DFT results

- Ni3Al (trinickel aluminide) [Pm-3m], S_i, in 1 bar H2S + 1 bar H2, provided no compound precipitates: RPBE on rescaled r2SCAN geometries (remark: not checked against measurements; run without spin, though r2SCAN would give the crystal moments) log10 of the equilibrium concentration of dissolved S in atoms per host atom at 100 °C -23.4, log10 of the equilibrium concentration of dissolved S in atoms per host atom at 400 °C -14.6, log10 of the equilibrium concentration of dissolved S in atoms per host atom at 800 °C -10.4
- hydroxylated monoclinic HfO2(-111), with 2.3 terminal OH and 2.3 bridging OH per nm², band of the Hf-F stretch of F bonded to Hf and Mo (mixed with the skeletal bend at Mo bonded to five F and two O; Hf-O stretch of OH bonded to two Hf; the lower in wavenumber of 2 such; one mode per cell) at the reacting site before the step O-MoF5* + H2O → O-MoF4(OH)* + HF (earlier: MoF6 binds at O-H and loses F as HF), 1.3 nm² cell: rev-vdW-DF2 (remark: not checked against measurements; other bonds also changed, which the equation doesn't show; less sure, as it couples to atoms that were held) IR band intensity per simulation cell (electric field along the surface normal) 2.7 km/mol
- 4H-SiC [P63mc], P on C's site next to vanadium (V, which isn't a vacancy) on Si's site, 4H polytype, charge 0, spin 1, on the quasi-cubic site of C and the quasi-cubic site of Si, about C3v symmetry, nucleus: C with 4 Si at 1.87 to 1.89 Å, 4.03 Å from the atom with the most spin, mean of 6 alike: HSE06 principal ¹³C hyperfine coupling constant of smallest magnitude 2.64 MHz, intermediate-magnitude principal value of the ¹³C hyperfine tensor 2.80 MHz, largest-magnitude principal value of the ¹³C hyperfine tensor 4.18 MHz, core-polarization contribution to the ¹³C isotropic hyperfine coupling constant -0.24 MHz
- beta-gallium(III) oxide, (Fe_Ga–Mg_Ga) defect complex, lowest formation energy configuration for each q: DD-r2SCAN (remark: not checked against measurements) charge-state +1 relaxation volume, Fermi level pinned to the valence band edge -0.6 Å^3, relaxation volume in charge state +1 with the Fermi level at the conduction band minimum 6.6 Å^3
- defect complex V_O + 2 H near the heterointerface of an amorphous HfO2 film on amorphous SiO2, z = 5.5 Å into amorphous HfO2, with z = 0 at interface 1: TASK (remark: one site in one model; the same calculation in HSE06 missed its lab check) (+2/0) charge transition level above the VBM of amorphous HfO2 3.23 eV
- MgO (magnesium oxide), (Cd_Mg–Vac_Mg) defect complex, in the lowest-energy configuration along its migration path: r2SCAN (remark: not checked against measurements) charge-state -2 relaxation volume, Fermi level pinned to the valence band edge 12.9 Å^3, relaxation volume in charge state -2 with the Fermi level at the conduction band minimum -6.7 Å^3
- SiCl2OC(CH3)(CHC(CH3)(O)) adsorbed on Sc/Si-terminated ScSi(010) (axes c < a < b): rev-vdW-DF2 smallest bond length between C of the adsorbate and Sc of the surface 2.36 Å, smallest bond length between O of the adsorbate and Sc of the surface 2.02 Å, smallest bond length between H of the adsorbate and Sc of the surface 2.27 Å, smallest bond length between Si of the adsorbate and Sc of the surface 2.76 Å, smallest bond length between Cl of the adsorbate and Sc of the surface 2.60 Å, longest C-C bond length in the adsorbate 1.51 Å
- amorphous mixed oxide of indium, gallium and zinc in the atomic proportions 2:3:1, nearest metal to an H on metal at an O vacancy holding one H (charge -1; with two electrons trapped on metals): LAK ΔSCF on r2SCAN geometries (remark: not checked against measurements; a learned potential made the glass; without the cell's charged background, about 0.2 eV higher per unit of positive charge; most sites are probably less stable than at charge +1) mean In 3d core-level binding-energy shift over 5 In sites (relative to the In mean in the defect-free film) -0.09 eV, minimum In 3d core-level binding-energy shift over 5 In sites (relative to the In mean in the defect-free film) -0.53 eV, In 3d chemical shift with respect to the average In 3d binding energy in the defect-free film, highest of 5 sites where that atom is indium 0.25 eV
- Sr/Sn co-substituted wurtzite AlN with cation-site fractions of 8.33% Sr and 8.33% Sn, fully relaxed, single Al40Sr4Sn4N48 SQS: r2SCAN+rVV10 (remark: the same calculation in HSE06 missed its lab check) computed band gap (counting any defect levels) 2.23 eV
- oxygen-vacancy–nitrogen complex near the interface of an amorphous SiO2 film on amorphous InGaZnO4, z = 3.1 Å into amorphous InGaZnO4, with z = 0 at interface 2: HISS (remark: one site in one model; a metastable level in HSE06; includes a wider rearrangement of the stack; the same calculation in HSE06 missed its lab check) (+3/+2) charge transition level above the VBM of amorphous InGaZnO4 1.99 eV
- gas-phase dissociation Sn(Me-amd)2 → Sn(Me-amd) + Me-amd, Me-amd: N,N'-dimethylacetamidinato: r2SCAN-D4//ωB97X-D3(BJ) (remark: not checked against measurements) BDE(0 K) 2.92 eV
- Ag (silver) [Fm-3m], substitutional In-Ni pair (both on Ag sites), 108-site cell, d_pair = 2.76 Å, site-to-site distance 2.90 Å, 4 host neighbors in common: r2SCAN change in relaxation volume upon pair formation 0.5 Å^3, max. displacement of a matrix atom 0.06 Å, net Bader charge of indium 0.47 e, minimum In-Ag distance 2.86 Å, distance of the indium atom from its nominal lattice position 0.11 Å, net Bader charge of nickel 0.02 e
- gas-phase dissociative ionization e⁻ + VH(NHMe)3 → V(NHMe)3⁺ + H + 2 e⁻: ωB97M-V//ωB97X-D3(BJ) (remark: not checked against measurements) E_th (thermochemical, 0 K) 8.71 eV
- the reaction iPr-amd* → CH3CH(CH3)NCCH3* + CH3CH(CH3)N* on Ni/Si-terminated NiSi(010) (axes b < a < c), iPr-amd: N,N'-diisopropylacetamidinate: harmonic transition-state theory on RPBE//rev-vdW-DF2 (remark: may include a sideways shift of the top layer, which this method favours) log10 of the forward rate constant in s⁻¹ at 200 °C 3.2, log10 of the forward rate constant in s⁻¹ at 300 °C 4.8, log10 of the forward rate constant in s⁻¹ at 400 °C 6.0, log₁₀(k_−1/s⁻¹), reverse step, per site with θ = 1 for each reacting adsorbate, T = 300 °C -2.9
- NH3-assisted oxidation by H2O2 in water of the Ge-Si bond in a Ge(SiH3)(OH)2-SiH3 cluster representing SiGe, 1 mol dm⁻³ preassociated etchant, 3 further water molecules treated explicitly, oxidation in more than one elementary step: PBE0-D3(BJ)/SMD//B3LYP-D4 (remark: this method missed its lab check; ωB97M-V's barriers for Ge and SiGe are far above those from measured etch rates) free energy of activation ΔG_act (25 °C, max. rise from reactants or any prior minimum) 52.5 kJ/mol, base-10 logarithm of the per-bond Eyring rate in s⁻¹ at 25 °C and a pre-associated etchant concentration of 1 mol L⁻¹ 3.6
- amorphous In-Ga oxide (In:Ga = 1:5), O atom (bonded to 3 Ga; 2.58 Å from the defect) at interstitial H (charge -1; as H on metal; nearest metals In at 1.8 Å, Ga at 2.5 Å, Ga at 2.7 Å, Ga at 2.9 Å and Ga at 3.0 Å): LAK on r2SCAN geometries (remark: such values missed their lab check; a learned potential made the glass; usually not the lowest form at this charge) ¹⁷O quadrupole coupling constant (C_Q) 6.02 MHz
- Ru(0001) (clean), gain peak (mostly the umbrella of CH3 bonded to N) in the infrared difference spectrum (after less before, reacting groups only, field normal to the surface, 20 cm-1 line width) of the step NMe2* → NMe* + CH3* (earlier: NMe2 is adsorbed alone), simulation cell of 1.0 nm²: r2SCAN+rVV10 (remark: such values missed their lab check in r2SCAN+rVV10; the product may have lower forms) harmonic wavenumber 1403 1/cm
- NbBr5 + Si2Cl6 → Nb(SiCl3)Br4 + SiBrCl3 (silylation, gas phase): PBE0-D3(BJ)//ωB97X-D3(BJ) (remark: not checked against measurements) H(TS) − H(separated reactants) at 298 K on the singlet (S = 0) surface 161.7 kJ/mol
- surface reaction TaI5* → TaI4* + I* on aluminum-terminated Al3Ta(110) precovered with 5.0 C2H5/nm², A = 1.4 nm²: rev-vdW-DF2 (remark: this method missed its lab check on clean surfaces' barriers; the layer rearranges into a higher form than its reference, and a lower one may exist; any barrier to entering the layer is left out) transition-state energy referenced to the vapour-phase reactant -0.28 eV
- AlCl3* dissociating to AlCl2* + Cl* on Al/Ni-terminated NiAl(110) at 3.0 Me-amd/nm², 1.64 nm² cell, Me-amd: N,N'-dimethylacetamidinate: harmonic transition-state theory on RPBE//rev-vdW-DF2 (remark: any barrier to entering the layer is left out; may be too fast, as any rise to the separated fragments isn't counted) log10(s_r) at 300 °C, with s_r the reactive sticking coefficient without blocking by the layer -24.6
- CaAu2 [Imma], single-crystalline, (011) top surface, in-plane current with I ⟂ [100], specularity parameter p = 0 at all surfaces: r2SCAN + a Boltzmann size-effect model (remark: not checked against measurements; its bulk resistivity comes from a calculation that missed its lab check) resistivity at 295 K for a film thickness of 5 nm 33.3 μΩ cm, resistivity at 295 K for a film thickness of 10 nm 24.2 μΩ cm, resistivity at 295 K for a film thickness of 20 nm 19.3 μΩ cm
- elementary step SiH2I2* → SiH2I* + I* on the Si termination of CoSi2(111) at 5.4 nm⁻² Co precoverage, A = 1.12 nm²: harmonic transition-state theory on rev-vdW-DF2 (remark: this method missed its lab check on clean surfaces' barriers; the saddle has no imaginary mode on a rigid slab; the barrier may be too low, as DFT didn't follow the whole path; an earlier saddle may be higher) log₁₀(k_−1/s⁻¹), reverse step, per site with θ = 1 for each reacting adsorbate, T = 300 °C -1.1, log10 of the reactive sticking coefficient at 300 °C 0.0
- reaction Mo(N(CH3)2)4* → Mo(CH3NCH2)(N(CH3)2)3* + H* on Si-terminated tetragonal MoSi2(112) precovered with 4.8 H per nm², A = 1.65 nm²: harmonic transition-state theory on optB88-vdW//rev-vdW-DF2 (remark: the same calculation in rev-vdW-DF2 missed its lab check on clean surfaces' barriers; the surface itself rearranges; may be too fast, as any rise to the separated fragments isn't counted) log10 of the forward rate constant in s⁻¹ at 200 °C 4.2, log10 of the forward rate constant in s⁻¹ at 300 °C 5.8, log10 of the forward rate constant in s⁻¹ at 400 °C 6.9
- aqueous oxidation of the Si-H bond of SiH-H on an edge of a ten-atom cage cut from silicon and capped with H, as on a (100) face (a cluster model of silicon) by H2O2 with F⁻, 1 mol dm⁻³ preassociated etchant, 3 further water molecules treated explicitly, oxidation in more than one elementary step: r2SCAN-D4/SMD//B3LYP-D4 (remark: this method missed its lab check) free energy of activation ΔG_act (25 °C, max. rise from reactants or any prior minimum) 76.7 kJ/mol, base-10 logarithm of the per-bond Eyring rate in s⁻¹ at 25 °C and a pre-associated etchant concentration of 1 mol L⁻¹ -0.6
- CH3OH* → CH2OH* + H* on Mo(110) precovered with 12.5 CO/nm², A = 1.12 nm²: harmonic transition-state theory on rev-vdW-DF2 (remark: this method missed its lab check on clean surfaces' barriers) log10 of the forward rate constant in s⁻¹ at 200 °C 2.4, log10 of the forward rate constant in s⁻¹ at 300 °C 4.0, log10 of the forward rate constant in s⁻¹ at 400 °C 5.2, log₁₀(k_−1/s⁻¹), reverse step, per site with θ = 1 for each reacting adsorbate, T = 300 °C 6.9, log10(s_r) at 300 °C, with s_r the reactive sticking coefficient without blocking by the layer -9.5
- hydroxylated hexagonal La2O3(0001) (10.0 OH/nm²), C atom (in C5H7O2; bonded to H and 2 C) of reacted acetylacetone (enol) (split into C5H7O2 (on La) and H (on O)), 0.83 nm⁻² coverage: r2SCAN ΔSCF on r2SCAN+rVV10 geometries (remark: its lab check passed, but had no case like this; one of several forms of this termination; the surface is metastable, as it has a lower form; other products may be lower; a little less sure, as it converged slowly) BE(C 1s) relative to E_vac of the surface prior to adsorption (single-line experimental calibration) 288.15 eV
- amorphous ternary oxide containing gallium and zinc in a mole ratio of 1 to 1, O atom (bonded to 1 Ga and 3 Zn at 1.88 to 2.22 Å), melt-quench model no. 5, without defects: LAK on r2SCAN geometries (remark: such values missed their lab check; a learned potential made the glass; the sign means little, as η is near 1) ¹⁷O quadrupole coupling constant (C_Q) -3.38 MHz
- tetragonal (P42/nmc) Hf0.5Zr0.5O2:Eu with Eu at a cation-site fraction of 12.5% and compensating V_O at an O-site fraction of 3.12%, fully relaxed, single Hf14Zr14Eu4O62 SQS: PBEsol (remark: not checked against measurements; the tetragonal cell is distorted, and is tetragonal only on average; nearer to cubic than to tetragonal) smallest pseudocubic lattice constant 5.119 Å, intermediate edge length of the pseudocubic cell 5.131 Å, longest edge of the pseudocubic cell 5.134 Å
- dimerized diamond(100)-(2×1) surface with a full monolayer of F, one per dimer atom, etch step (*C)2CF2 + H(g) → (*C)CHF2 + *C• (H• breaking the C-C back bond; once the site has reacted with 1 F2), cell area 1.01 nm²: transition-state theory on HSE06-D3(BJ)//r2SCAN+rVV10 (remark: this method missed its lab check on barriers; semilocal DFT tends to lower or remove radicals' barriers) log10 r (r in s⁻¹ per free site) from the gas phase at 1 Torr, 25 °C -23.7, log10 r (r in s⁻¹ per free site) from the gas phase at 1 Torr, 250 °C -11.5, log10 r (r in s⁻¹ per free site) from the gas phase at 1 Torr, 600 °C -5.0
- bilayer of GaSe-type In2SeTe (Se-In-In-Te from the bottom) in AbbA AbbA stacking, stacking listed bottom to top, anions in uppercase: HSE06-D3(BJ) on r2SCAN+rVV10 geometries (remark: not checked against measurements) electrostatic potential jump from the vacuum below to the vacuum above 574.2 mV
- amorphous mixed oxide of indium, gallium and zinc in the atomic proportions 4:1:1, In atom (neighbours O at 2.12, 2.14, 2.18, 2.21 and 2.25 Å; nearest metal In at 3.27 Å; 4.9 Å from the defect) at an O vacancy (charge +1; the missing O was bonded to 2 In, 1 Ga and 1 Zn; nearest metals Zn at 1.9 Å, Ga at 2.0 Å, In at 2.5 Å, In at 2.7 Å and Ga at 3.2 Å): r2SCAN (remark: a learned potential made the glass; the structure isn't a minimum in HSE06; this form is never the stable one in HSE06) local s spin magnetization inside the PAW sphere 0.001 electrons, p contribution to the atom's net spin in its projector augmented-wave (PAW) sphere 0.001 electrons, local d spin magnetization in the PAW sphere 0.001 electrons
- V_O defect in the interface region of a-Al2O3 on a-SiO2, 0.9 Å into the amorphous SiO2 from interface 1, total charge 0, reaction: Si-Si + HF → Si-F + H-Si: HISS + transition-state theory with a kT/h prefactor (remark: one path at one site in one model; not checked against measurements) log10 k_f (k_f in s⁻¹, ZPE-corrected) at 125 °C -11.1, log10 k_f (k_f in s⁻¹, ZPE-corrected) at 400 °C -1.0, log10 of the reverse-reaction rate per second with zero-point vibrational energy correction, 125 °C -11.6, log10 of the reverse-reaction rate per second with zero-point vibrational energy correction, 400 °C -1.3